Simulation summary

| crystal | symmetry | system | theory | remark | result | expt. |
|---|---|---|---|---|---|---|
| Ru3Ir2Co7 | P3m1 | - | PET-OMat-S (machine-learned potential) | - | lowest optical phonon frequency at Γ (imaginary shown as negative) 36.85 cm⁻¹ | - |
| C12H12N2Te2 | P-1 | -1.2% uniaxial strain along [001] | rVV10 | doubtful: the cell may not be fully relaxed | direction-averaged hole mass mh (harmonic mean) 1.063 m_0; ΔE vs. the undeformed cell 0.081 meV per atom; applied uniaxial stress (σ > 0 for tension) -0.098 GPa | - |
| MnPb2 | I4/mcm | - | GGA-PBEsol | not the ground state | net spin moment 1.06 Bohr magnetons per atom | - |
| alpha-MoGe2 | - | - | HSE12 | - | density of states within about 0.4 eV of the Fermi energy 0.069 states/eV per atom | - |
| ZrV2SiC4 | P3m1 | - | MS2 | doubtful: it includes the strain energy of another functional's geometry | formation energy from the elements 0.07 eV atom⁻¹ | - |
| Mg2GeO4 | Cmc21 | - | HSE | - | calculated energy band gap 5.34 eV | Mg2GeO4 (spinel, Fd-3m): optical gap 5.1 eV (film, spectroscopic ellipsometry) |
| 2H-WSe2 | - | +1.12% shear strain between [11-20] and [1-100] | RS-DDH | - | calculated energy band gap 1.40 eV | WSe2 (P63/mmc): band gap 1.2 eV (n-type) |
| Mn3WO6 | R-3 | -1.5% uniaxial strain along [11-20] | HSE | not the ground state | calculated energy band gap 2.36 eV | - |